Calculated properties

MgZnO2 (Pmc2_1, No. 26), silicon substitutional on oxygen, ordered alloy, lattice site 2a, coordination shell Mg ×2, Zn ×2 at avg. 1.98 Å | r²SCAN with HSE06 band edges (remark: an unsure finite-size correction; a charge may not be stable; the host's gap may be too narrow; the carriers probably lie mostly on the host's atoms) | transition level above valence band (+4/+3) 2.51 eV | transition level below conduction band (+4/+3) 1.35 eV
La/Na co-substituted Sr5Ti4O13 (Ruddlesden-Popper phase, 2 La and 2 Na replacing Sr in 2 f.u.), most stable arrangement identified, P1 cell fully relaxed at 0 GPa | r²SCAN+rVV10 (remark: not checked against measurements; its symmetry isn't settled) | mean bond length of Na 2.632 Å | shortest bond of Na 2.405 Å | effective coordination number of Na 7.7 | largest displacement of Na from its ideal site 0.12 Å | mean bond length of La 2.634 Å | shortest bond of La 2.456 Å
corundum (alumina), carbon–silicon defect pair (C_Al–Si_Al), charge +1, spin 1/2, about C3 symmetry, nucleus: Al with 6 O at 1.80 to 2.14 Å, 3.12 Å from the atom with the most spin, mean of 3 alike | r²SCAN on HSE06 geometries (remark: the isotropic part lacks core polarization) | isotropic ²⁷Al hyperfine coupling a 16.8 MHz | axial ²⁷Al hyperfine coupling b (A∥ = a + 2b) 1.50 MHz
the gas-phase addition MoOCl3 + BCl3 → Mo(BCl2O)Cl4 | PW6B95-D3(BJ)//ωB97X-D3(BJ) (remark: not checked against measurements) | transition-state enthalpy at 298 K (relative to the separated reactants, doublet path, step 2 of 2) -22.1 kJ/mol
amorphous phase of In-Ga-Zn-O with 1:2:1 cation stoichiometry, O atom (neighbours Ga at 1.82 Å (which has 4 O), Ga at 1.89 Å (4 O), Ga at 2.23 Å (5 O); 3.09 Å from the defect) at an O vacancy holding one H (charge -1; as H on metal; the missing O was bonded to 1 In and 2 Zn; nearest metals Zn at 1.7 Å, Zn at 1.9 Å, In at 2.3 Å, Ga at 3.3 Å and Ga at 3.7 Å) | HSE06 ΔSCF on r²SCAN geometries (remark: not checked against measurements; a learned potential made the glass; metals trap two of the electrons, and in HSE06 such forms are almost never as stable as charge +1; without the cell's charged background, about 0.2 eV higher per unit of positive charge) | core-level O 1s binding-energy shift (relative to its element's mean in the defect-free film) 0.51 eV
gaseous SeCl(NH2), name: amidochloroselenium | binary-encounter-Bethe (BEB) theory on Hartree-Fock orbitals with an ωB97M-V threshold (remark: this method missed its lab check) | peak total electron-impact ionization cross section 9.64 Å²
monoclinic HfO2 (P21/c), La on Hf's site next to W on Hf's site, charge 0, spin 1/2, about C1 symmetry, nucleus: O with 3 Hf at 2.09 to 2.39 Å, 1 W at 2.17 Å and 1 O at 2.32 Å, 2.17 Å from the atom with the most spin | hybrid DFT (HSE06) | principal ¹⁷O hyperfine value (smallest in size) 1.80 MHz | principal ¹⁷O hyperfine value (middle in size) 4.41 MHz | principal ¹⁷O hyperfine value (largest in size) -6.63 MHz | core-polarization part of the isotropic ¹⁷O hyperfine coupling 0.79 MHz
a Si dangling bond (backed by two Ge and one Si) near the interface of HfO2/SiO2 on Si0.75Ge0.25(001) strained to Si, 0.6 Å into the Si0.75Ge0.25 from interface 4, the lower (001) face of Si0.75Ge0.25 against SiO2, total charge +1, reaction: Si-H → bare Si + H on a nearby anion | HISS (remark: one path at one site in one model; the products have a lower arrangement; the same calculation in HSE06 missed its lab check) | energy of the final state relative to the neutral passivated site alone and a hole at the valence edge of Si0.75Ge0.25 1.50 eV
SrTiO3 (perovskite, 8 f.u. cell, 2 Bi in place of Sr, 2 Sc in place of Ti), single quasirandom supercell relaxed to zero stress, Cc, pseudocubic axes ordered a ≤ b ≤ c | DFT-LDA (remark: the same calculation in r2SCAN+rVV10 missed its lab check; the cell is polar, so this may be a frozen ferroelectric's response; omits the quantum motion that keeps real SrTiO3 non-polar) | soft-mode frequency along a 44 cm-1 | soft-mode frequency along b 272 cm-1 | soft-mode frequency along c 272 cm-1 | soft-mode share of the ionic permittivity along a 0.22 | soft-mode share of the ionic permittivity along b 0.10 | soft-mode share of the ionic permittivity along c 0.10
a regular Si-Si bond with added H and OH near the interface of SiO2 on Si(001) (model 3), 1.6 Å into the Si from interface 1 | DFT (r2SCAN) (remark: one site in one model; its depth differs with its charge; this method missed its lab check) | Si-H bond length (charge state 0) 1.487 Å | harmonic Si-H stretch wavenumber (charge state 0) 2140 cm-1 | anharmonic Si-H stretch wavenumber (charge state 0) 2055 cm-1 | harmonic Si-D stretch wavenumber (charge state 0) 1540 cm-1 | anharmonic Si-D stretch wavenumber (charge state 0) 1496 cm-1
gas-phase protolysis Pt(CH3)3Cp + CH3SH → Pt(CH3S)(CH3)2Cp + CH4 | transition-state theory with Eckart tunneling on ωB97M-V//ωB97X-D3(BJ) (remark: this method missed its lab check on rates) | log10 of the reaction probability per collision (100 °C, high-pressure limit) -26.0 | log10 of the reaction probability per collision (200 °C, high-pressure limit) -21.8 | log10 of the reaction probability per collision (300 °C, high-pressure limit) -19.0 | log10 of the reaction probability per collision (400 °C, high-pressure limit) -16.9
the aqueous oxidation of the Ge-Ge bond of GeH2(GeH3)-GeH3 (a cluster model of germanium) by HO2⁻, 6 further explicit waters, etchant at 1 mol/L, one-step oxidation | PBE0-D3(BJ)/SMD//B3LYP-D4 (remark: this method missed its lab check; the change with temperature is unreliable; ωB97M-V's barriers for Ge and SiGe are far above those from measured etch rates) | log10 of the Eyring rate per bond in s⁻¹ (80 °C, 1 mol/L of etchant) -5.6
Co on the Mo site at the (114)[1-10] symmetric tilt grain boundary in C11b MoSi2, 0.81 nm² per solute atom | RPBE (remark: not checked against measurements; the fracture surfaces are metastable) | Rice-Wang change in the work of separation per solute atom (negative if embrittling) (solute at its most stable site on either fracture surface) -1.09 eV
amorphous SiO2 with 4.1 OH/nm², reaction O-H* + O-Ni(C5H5)* → (O)2Ni* + CpH (later ligand exchange; following O-H* + NiCp2 → O-Ni(C5H5)* + CpH; the grafted Ni is bonded to one O and one OH of the surface), surface cell area 1.45 nm² | r²SCAN+rVV10 (remark: this method missed its lab check on barriers; a higher saddle may lie on the way; a lower path may exist; one patch of a glass that a learned potential made) | activation barrier 1.20 eV | reverse barrier (from the adsorbed products) 0.55 eV | overall barrier (largest rise from any state to a later one, desorption included) 1.99 eV
a bilayer of GaSe-type In2SSe (S-In-In-Se from the bottom) in AbbA BccB stacking, sites lettered from the bottom, anions in capitals | optB86b-vdW (remark: not checked against measurements) | electrostatic potential step (vacuum above minus below) 400.9 mV | interlayer shear mode of rigid layers 14.3 cm-1 | interlayer breathing mode of rigid layers 24.8 cm-1
gallium arsenide, vanadium substitutional on gallium, charge -1, spin 3/2, about C3v symmetry, nucleus: Ga with 4 As at 2.42 to 2.46 Å, 4.15 Å from the atom with the most spin, mean of 3 alike | PBEsol on HSE06 geometries (remark: the isotropic part lacks core polarization) | isotropic ⁶⁹Ga hyperfine coupling a 104 MHz | axial ⁶⁹Ga hyperfine coupling b (A∥ = a + 2b) 0.77 MHz
beta-silicon nitride, magnesium–hydrogen defect pair (Mg_Si–H_i), spin-polarized, total moment 1 μB at charge state 0 and 0 μB at charge state -1, not the lowest-energy structure but a metastable one at charge state -1 | hybrid DFT (HSE06) (remark: from an extrapolated curve; such barriers missed their lab check, and real ones can be far lower) | classical capture barrier from the configuration-coordinate curves (hole capture at charge -1) 0.01 eV | Marcus capture barrier (hole capture at charge -1) 0.00 eV
the second transition state in the aqueous cleavage of the Sn-N bond of SnF3-NHSn(OH)3 (a cluster model of the oxidised surface of a nitride of Sn) by HF with H3O⁺, 3 further explicit waters, etchant at 1 mol/L, its parts already together, a path on which the metal first binds the new group; at this point: Sn-N breaks and H transfer | ωB97M-V/SMD//B3LYP-D4 | Sn-N Wiberg bond order (bond to the leaving group) 0.09 | intrinsic atomic orbital charge on the central Sn 2.12 e | intrinsic atomic orbital charge on the leaving N -0.97 e
titanium nitride (Fm-3m, No. 225), ordered alloy with F substituting for 1 of 8 N atoms, neutral Ti8N7F cell of symmetry Fm-3m, in tension along [100], other stresses relaxed | DFT (r2SCAN) (remark: not checked against measurements; earlier instabilities weren't tested; the pure host has one before its peak) | ideal tensile strength (first peak of the true stress) 26.3 GPa | engineering tensile strain at the peak stress 12.5 % | change in the ideal tensile strength from the pure host's -17.3 %
wurtzite Zn0.67Mg0.33O with Ge on 4.17% of the cation sites and compensating vacancies on 4.17% of the cation sites, stress-free, one quasi-random Zn28Mg16Ge2O48 cell, single domain | DFT-LDA (remark: the same calculation in r2SCAN+rVV10 missed its lab check) | piezoelectric constant d33 19.9 pm/V | piezoelectric constant d31 -8.1 pm/V | piezoelectric constant d15 -11.1 pm/V | piezoelectric constant d33,f of a clamped film (along c) 10.26 pm/V
Mo3Al (Pm-3n), B trapped at a vacancy of Al, B next to 12 Mo, including the vacancy's formation, B taken from α-rhombohedral B, removed Al referred to the pure element | RPBE on rescaled r²SCAN geometries (remark: not checked against measurements) | solution energy (without zero-point energy) 1.77 eV
a shorted capacitor of wurtzite Al0.86B0.14N (0001) between Ti(0001) electrodes, 8 cation planes thick, ordered alloy with zigzag chains of the rarer cation, hcp Ti strained to fit the film, single domain | TASK on r²SCAN+rVV10 geometries (remark: not checked against measurements; an electrode reconstructed; an interface reacted) | out-of-plane electric field in the film (negative if it opposes the polarization) -0.2 MV/cm
aluminum nitride, sodium substitutional on aluminum, total spin moment of 3 μB in the +1 charge state and 2 μB in the 0 charge state | DD-r²SCAN (remark: the spin is unsure; the carrier changes its orbital on the way; from an extrapolated curve; such barriers missed their lab check, and real ones can be far lower) | classical capture barrier from the configuration-coordinate curves (hole capture at charge 0) 0.26 eV
the reaction MoO2Br2* → MoO2Br* + Br* on Mo(321) precovered with 10.8 H per nm², 1.11 nm² cell | harmonic transition-state theory on r²SCAN+rVV10//rev-vdW-DF2 (remark: the same calculation in rev-vdW-DF2 missed its lab check on clean surfaces' barriers; it may split as it lands; a ligand has nearly left the adsorbed molecule; the layer rearranges into a higher form than its reference, and a lower one may exist; may be too fast, as any rise to the separated fragments isn't counted) | log10 of the forward rate constant in s⁻¹ (200 °C) 10.2 | log10 of the forward rate constant in s⁻¹ (300 °C) 10.5 | log10 of the forward rate constant in s⁻¹ (400 °C) 10.7